crystal	space group	system	functional	cell volume per atom [Å³ per atom]
C12H14N2O2Se4	P21/c	-	r2SCAN+D3(BJ)	12
Ni8PdAuSn2	P-1	-	PET-OMat-S (machine-learned potential)	13
Xe	P63/mmc	at 1.5 GPa	r2SCAN+D3(BJ)	49
ScZr2Rh4Zn	R-3m	-3% isotropic strain within the (11-20) plane	PET-MAD-S 1.6 (machine-learned potential)	16
In9SnBi2	P4/mmm	-0.5% isotropic strain within the (001) plane	r2SCAN meta-GGA	28
Mg2SiTe4	I-42m	-	revTPSS	34
Hf2Pt3Cu3	Pmmm	at 6 GPa	DFT (PBEsol)	15
Cu2Al3	I4/mmm	-	rMS-RPBEl	14